First-principles data

| Crystal | Space group | System | Functional | Remark | Result |
|---|---|---|---|---|---|
| MgZnSn<sub>2</sub>O<sub>6</sub> | Imm2 | - | hybrid DFT (HSE06) | - | highest zone-centre vibration of the computed cell 770.6 cm⁻¹; energy of mixing from ZnSnO3 and MgSnO3 in the Amm2 structure 0.385 meV/atom |
| γ-H4NBr | P4/nmm | -0.75% uniaxial strain along [100] | mTASK | - | calculated band gap 8.33 eV |
| ordered Ba<sub>0.25</sub>Ca<sub>0.75</sub>O | P6<sub>3</sub>/mmc | - | DFT (r2SCAN) | - | density 4.211 g/cm³; mean distance to the nearest neighbour 2.512 Å; lattice constant a 6.939 Å; lattice constant c 6.082 Å; mean distance from Ba to its 6 nearest neighbours 2.515 Å; mean distance from Ca to its 6 nearest neighbours 2.515 Å |
| ordered In<sub>0.75</sub>Al<sub>0.25</sub>P | Pmm2 | - | r2SCAN+SOC | - | volume 24.3 Å³ per atom |
| Mg<sub>2</sub>CdO<sub>3</sub> | P-3m1 | +0.8% equibiaxial strain in (10-10) | vdW-DF-cx | - | calculated band gap 2.00 eV |
| CaInCl<sub>3</sub> | Cmcm | - | DFT (LDA) | - | transverse speed of sound in a polycrystal 1.870 km/s; elastic Debye temperature 211.0 K |
| brownmillerite-type Sr<sub>2</sub>In<sub>2</sub>O<sub>5</sub> | - | uniaxially strained by -1% along [001] | DFT-PBEsol | doubtful | mean electronic relative permittivity 4.313; long-wavelength refractive index (mean over directions) 2.077 |
| In<sub>5</sub>Zn | C2/m | - | hybrid DFT (HSE06) | doubtful: it relaxed to a cell whose proportions differ from the given one's by over 8% | volume 25.0 Å³ per atom |
| NbZn<sub>2</sub>Al | P4/mmm | - | hybrid DFT (HSE06) | without LO-TO splitting | top optical phonon 326 cm⁻¹ |
| Ti<sub>2</sub>CuAl | Pmmm | - | HSE12 | - | calculated band gap 0.00 eV |
| In<sub>4</sub>GaAs<sub>4</sub>Sb | I-4m2 | (001) plane strained biaxially by +1.5%, remaining dimensions unchanged | DFT-PBEsol | - | energy relative to the unstrained cell 4.594 meV/atom; mean in-plane stress, positive in tension 1.680 GPa |
| InAl2P2As | I-4m2 | -3.6% uniaxial strain along [110], other dimensions held | HSEsol | - | calculated band gap 1.78 eV |
| trigonal BaSi2 | P-3m1 | -2.25% biaxial strain in the (11-20) plane, other dimensions held | DFT (LDA) | - | density of states within about 0.2 eV of the Fermi level 0.351 states/eV per atom; mean Fermi velocity 5.923 10⁵ m/s; Drude plasma energy (mean over directions) 4.035 eV |
| CsBaN3O6 | R3 | - | hybrid DFT (HSE06) | - | lowest optical phonon at the zone centre (negative if imaginary) 30.16 cm⁻¹ |
| MgSnO<sub>2</sub> | I4mm | - | DFT (LDA) | - | volume 16.5 Å³ per atom |
| Zn2MnI6 | P-31m | - | rVV10 | - | net moment 0.56 μB per atom |
| Mg<sub>6</sub>PtAg | I4/mmm | - | DFT-PBEsol | - | lowest optical phonon at the zone centre (negative if imaginary) 49.73 cm⁻¹ |
| Ga3NPSb | P3m1 | at 6 GPa | DFT (r2SCAN) | - | lattice constant a 3.691 Å; lattice constant c 9.405 Å; density 5.624 g/cm³; mean distance to the nearest neighbour 2.177 Å; shortest distance from Ga to its first shell of neighbours 1.931 Å; longest distance from Ga to its first shell of neighbours 2.494 Å |
| Nb2RuMo2 | I4/mmm | - | DFT-PBEsol | - | resistivity from phonons at 300 K (in the basal plane) 28.20 μΩ cm; resistivity from phonons at 300 K (along c) 42.04 μΩ cm; electron-phonon coupling constant λ 0.729; electrons' mean free path at 300 K 3.798 nm |
| SrMn<sub>2</sub>F<sub>6</sub> | P-31m | - | DFT-PBEsol | - | energy of formation -2.79 eV per atom |
| Sc4HfZrIn2 | I4/mmm | - | MS-B86bl | - | volume 23.2 Å³ per atom |
| ordered WSi<sub>0.75</sub>Ge<sub>1.25</sub> | Imm2 | P = 10 GPa | PET-OMAD-S (machine-learned potential) | - | volume 13.7 Å³ per atom |
| SnBiSe<sub>3</sub> | R-3 | - | PET-OMat-S+D3(BJ) (machine-learned potential) | - | energy of formation -0.32 eV per atom |
| Pt<sub>3</sub>Au<sub>2</sub> | P-3m1 | - | EAM (force field) | - | bulk modulus 205 GPa |